First-principles data

SrLa3LiMg (I4/mmm) | PET-OMat-S (machine-learned potential) | speed of sound (shear waves, polycrystal): 1.718 km s⁻¹ | Debye temperature Θ_D from the average sound velocity: 173.3 K
Au₁₀ZnAgSb₂ (I4/mmm) | PET-MAD-S 1.6 (machine-learned potential) | speed of sound (shear waves, polycrystal): 0.997 km s⁻¹ | Debye temperature Θ_D from the average sound velocity: 125.1 K
KRb2Ag3O6 (P2/m) | r²SCAN | speed of sound (shear waves, polycrystal): 2.123 km s⁻¹ | Debye temperature Θ_D from the average sound velocity: 275.8 K
BaSrCa₄O₆ (C2/m) | MACE-MPA-0 (machine-learned potential) | speed of sound (shear waves, polycrystal): 3.686 km s⁻¹ | Debye temperature Θ_D from the average sound velocity: 483.7 K
TiNb₂Co₄Ge₄ (Imm2) | MACE-MPA-0 (machine-learned potential) | speed of sound (shear waves, polycrystal): 3.247 km s⁻¹ | Debye temperature Θ_D from the average sound velocity: 448.9 K
Ir16NiPt (C2/m) | MACE-MPA-0 (machine-learned potential) | speed of sound (shear waves, polycrystal): 3.028 km s⁻¹ | Debye temperature Θ_D from the average sound velocity: 414.4 K
AlGa₃O₄ (C2) | r²SCAN | speed of sound (shear waves, polycrystal): 3.440 km s⁻¹ | Debye temperature Θ_D from the average sound velocity: 482.1 K
MgCd₃HgSeTe₄ (Cm) | r²SCAN | speed of sound (shear waves, polycrystal): 1.568 km s⁻¹ | Debye temperature Θ_D from the average sound velocity: 162.4 K
MgHgZn₂Se₂S₂ (Cm) | r²SCAN | speed of sound (shear waves, polycrystal): 2.076 km s⁻¹ | Debye temperature Θ_D from the average sound velocity: 242.3 K
Ca₂LaInSe₃S (Pm) | PBEsol | speed of sound (shear waves, polycrystal): 2.220 km s⁻¹ | Debye temperature Θ_D from the average sound velocity: 247.0 K
Ti₄CrAlC₂ (P6̄m2) | r²SCAN | speed of sound (shear waves, polycrystal): 4.721 km s⁻¹ | Debye temperature Θ_D from the average sound velocity: 647.7 K
MnCr₃Co₄Ge₄ (C2/m) | PET-OMat-S (machine-learned potential) | speed of sound (shear waves, polycrystal): 2.872 km s⁻¹ | Debye temperature Θ_D from the average sound velocity: 415.4 K
Ta₁₁TiSn₂Pb₂ (C2) | SevenNet-0 (machine-learned potential) | speed of sound (shear waves, polycrystal): 1.696 km s⁻¹ | Debye temperature Θ_D from the average sound velocity: 213.4 K
Sr₂In₃GaO₈ (R3̄m) | MACE-MPA-0 (machine-learned potential) | speed of sound (shear waves, polycrystal): 2.380 km s⁻¹ | Debye temperature Θ_D from the average sound velocity: 323.4 K
MgZn₃Ga₂P₂N₈ (P1) | r²SCAN | speed of sound (shear waves, polycrystal): 4.472 km s⁻¹ | Debye temperature Θ_D from the average sound velocity: 672.5 K
SrCaZn2O4 (Pmn21) | rigid-ion Morse (force field) | speed of sound (shear waves, polycrystal): 2.995 km s⁻¹ | Debye temperature Θ_D from the average sound velocity: 422.5 K
YScC3N6 (Cm) | MACE-MPA-0 (machine-learned potential) | speed of sound (shear waves, polycrystal): 3.645 km s⁻¹ | Debye temperature Θ_D from the average sound velocity: 528.9 K
Hf₂FeCoNi₅ (P1̄) | MACE-MPA-0 (machine-learned potential) | speed of sound (shear waves, polycrystal): 2.590 km s⁻¹ | Debye temperature Θ_D from the average sound velocity: 367.0 K
Ni₃PtAg₂Cu₂Al₈ (Fmm2) | EAM (force field) | speed of sound (shear waves, polycrystal): 2.330 km s⁻¹ | Debye temperature Θ_D from the average sound velocity: 316.0 K
Ta5Nb3Ru (Imm2) | PET-OMat-S (machine-learned potential) | speed of sound (shear waves, polycrystal): 1.901 km s⁻¹ | Debye temperature Θ_D from the average sound velocity: 245.3 K
CuAg₃Si₂Se₆ (P1) | PET-OMat-S (machine-learned potential) | speed of sound (shear waves, polycrystal): 1.706 km s⁻¹ | Debye temperature Θ_D from the average sound velocity: 197.3 K
MnW₃Fe₂B₄ (Amm2) | SevenNet-l3i5 (machine-learned potential) | speed of sound (shear waves, polycrystal): 2.966 km s⁻¹ | Debye temperature Θ_D from the average sound velocity: 458.2 K
MoRuIrO₆ (P3m1) | PBEsol | speed of sound (shear waves, polycrystal): 3.223 km s⁻¹ | Debye temperature Θ_D from the average sound velocity: 509.2 K
Ca8Pd6CuAg (Fmm2) | PET-OMAD-S (machine-learned potential) | speed of sound (shear waves, polycrystal): 1.972 km s⁻¹ | Debye temperature Θ_D from the average sound velocity: 231.3 K
LaYCu₄Si₄ (Cmmm) | r²SCAN | speed of sound (shear waves, polycrystal): 3.572 km s⁻¹ | Debye temperature Θ_D from the average sound velocity: 464.5 K
La₄YAl₃O₁₂ (P1̄) | MACE-MPA-0 (machine-learned potential) | speed of sound (shear waves, polycrystal): 3.673 km s⁻¹ | Debye temperature Θ_D from the average sound velocity: 527.7 K
Y₄SnSbS₂ (P2/m) | PBEsol | speed of sound (shear waves, polycrystal): 2.636 km s⁻¹ | Debye temperature Θ_D from the average sound velocity: 301.4 K
LaYMg₅Cd (P4/mmm) | HSE06 | speed of sound (shear waves, polycrystal): 2.638 km s⁻¹ | Debye temperature Θ_D from the average sound velocity: 298.3 K
Cs₆RbKAu₄P₄ (Cm) | PET-MAD-S 1.6 (machine-learned potential) | speed of sound (shear waves, polycrystal): 1.087 km s⁻¹ | Debye temperature Θ_D from the average sound velocity: 112.3 K
Sr₈RuIrO₁₂ (R3̄) | SevenNet-l3i5 (machine-learned potential) | speed of sound (shear waves, polycrystal): 2.690 km s⁻¹ | Debye temperature Θ_D from the average sound velocity: 360.9 K
BaSrGeAs₂ (P2₁) | PET-OMAD-S (machine-learned potential) | speed of sound (shear waves, polycrystal): 2.042 km s⁻¹ | Debye temperature Θ_D from the average sound velocity: 220.4 K
Ni₆Ag₂CoCu₃Sn₄ (Cm) | PET-OMat-S (machine-learned potential) | speed of sound (shear waves, polycrystal): 2.014 km s⁻¹ | Debye temperature Θ_D from the average sound velocity: 278.9 K